Computed values

At the ωB97M-V/SMD//B3LYP-D4 level, the aqueous HCl + Sb(OH)2(OSb(OH)2) reaction that gives SbCl(OH)2 + Sb(OH)3 (in pure water, 1 M undissociated molecules, continuum solvation only) (remark: checked against only a few measurements) shows a Gibbs energy of reaction at 25 °C of -50.6 kJ/mol and an electronic energy of reaction of -35.3 kJ/mol. At the ωB97M-V/C-PCM//B3LYP-D4 level, SiH(OH)(CH3)(SiH3) + HF → SiF(OH)(CH3)(SiH3) + H2 (in water) (in pure water, 1 M undissociated molecules, continuum solvation only) (remark: checked against only a few measurements) shows a Gibbs energy of reaction at 25 °C of -126.5 kJ/mol. According to r²SCAN-D4/SMD//B3LYP-D4, B(OH)2(NHBH2) + H2O → BH2(NH2) + B(OH)3 (in water) (in pure water, 1 M undissociated molecules, continuum solvation only) (remark: checked against only a few measurements) has a Gibbs energy of reaction at 25 °C of -48.3 kJ/mol. At the DLPNO-CCSD(T)/CBS//B3LYP-D4 plus ωB97M-V/SMD solvation level, the reaction H3PO4 + InCl2(SbH2)(H2O) → P(O)(OH)2(OInCl2(H2O)) + SbH3 in aqueous solution (in pure water, 1 M undissociated molecules, continuum solvation only) (remark: checked against only a few measurements) shows a Gibbs energy of reaction at 25 °C of 24.3 kJ/mol. At the ωB97M-V/C-PCM//B3LYP-D4 level, Si(NH2)3(NHSiH3) + H2O2 → SiH3(NH2) + Si(NH2)3(OOH) (in water) (in pure water, 1 M undissociated molecules, continuum solvation only) (remark: checked against only a few measurements) shows a Gibbs energy of reaction at 25 °C of -28.7 kJ/mol. According to PBE0-D3(BJ)/SMD//B3LYP-D4, HF + SiH(GeH3)(SiH3)2 → SiHF(SiH3)2 + GeH4 (in water) (in pure water, 1 M undissociated molecules, continuum solvation only) (remark: checked against only a few measurements; the continuum hydrates HF too weakly) has a Gibbs energy of reaction at 25 °C of -57.9 kJ/mol. According to LC-ωPBE-D3(BJ)/SMD//B3LYP-D4, the aqueous HF + Sb(OH)2(OSb(OH)2) reaction that gives SbF(OH)2 + Sb(OH)3 (in pure water, 1 M undissociated molecules, continuum solvation only) (remark: checked against only a few measurements; the continuum hydrates HF too weakly) has a Gibbs energy of reaction at 25 °C of -39.9 kJ/mol. At the LC-ωPBE-D3(BJ)/SMD//B3LYP-D4 level, the aqueous HBr + Si(OH)3(OAl(OH)2(H2O)) reaction that gives Si(OH)4 + AlBr(OH)2(H2O) (in pure water, 1 M undissociated molecules, continuum solvation only) (remark: checked against only a few measurements) shows a Gibbs energy of reaction at 25 °C of -21.4 kJ/mol. At the ωB97M-V/C-PCM//B3LYP-D4 level, the aqueous reaction CH3COOH + Ga(OH)2(PH2)(H2O) → Ga(OH)2(OC(O)(CH3))(H2O) + PH3 (undissociated molecules at 1 mol/L in pure water, no explicit solvent) (remark: checked against only a few measurements) shows a Gibbs energy of reaction at 25 °C of -39.4 kJ/mol. At the PBE0-D3(BJ)/SMD//B3LYP-D4 level, the aqueous reaction H2O + Si(OH)2(NHSiH3)2 → SiH3(NH2) + Si(OH)3(NHSiH3) (undissociated molecules at 1 mol/L in pure water, no explicit solvent) (remark: checked against only a few measurements) shows a Gibbs energy of reaction at 25 °C of -32.6 kJ/mol. According to DLPNO-CCSD(T)/CBS//B3LYP-D4 plus ωB97M-V/SMD solvation, HCl + Si(OH)3(SiH3) → SiCl(OH)3 + SiH4 (in water) (in pure water, 1 M undissociated molecules, continuum solvation only) (remark: checked against only a few measurements) has a Gibbs energy of reaction at 25 °C of -115.4 kJ/mol. According to ωB97M-V/C-PCM//B3LYP-D4, the reaction H2SO4 + Si(OH)3(NHSiH3) → SiH3(NH2) + Si(OH)3(OS(O)2(OH)) in water (in pure water, 1 M undissociated molecules, continuum solvation only) (remark: checked against only a few measurements) has a Gibbs energy of reaction at 25 °C of -27.2 kJ/mol. According to ωB97M-V/SMD//B3LYP-D4, the aqueous reaction HF + SiH(OH)2(SiH3) → SiHF(OH)2 + SiH4 (undissociated molecules at 1 mol/L in pure water, no explicit solvent) (remark: checked against only a few measurements; the continuum hydrates HF too weakly) has a Gibbs energy of reaction at 25 °C of -168.2 kJ/mol and an electronic energy of reaction of -161.4 kJ/mol. According to ωB97M-V/SMD//B3LYP-D4, the aqueous reaction NH3 + SiH(SiH3)3 → SiH(NH2)(SiH3)2 + SiH4 (undissociated molecules at 1 mol/L in pure water, no explicit solvent) (remark: checked against only a few measurements) has a Gibbs energy of reaction at 25 °C of -24.6 kJ/mol and an electronic energy of reaction of -16.1 kJ/mol. According to ωB97M-V/C-PCM//B3LYP-D4, HCl + Si2H6 → SiH3Cl + SiH4 (in water) (in pure water, 1 M undissociated molecules, continuum solvation only) (remark: checked against only a few measurements) has a Gibbs energy of reaction at 25 °C of -87.4 kJ/mol. According to r²SCAN-D4/SMD//B3LYP-D4, H2O + Si(OH)2(OSiH3)(CH2SiH3) → SiH3(OH) + Si(OH)3(CH2SiH3) (in water) (in pure water, 1 M undissociated molecules, continuum solvation only) (remark: checked against only a few measurements) has a Gibbs energy of reaction at 25 °C of 5.8 kJ/mol.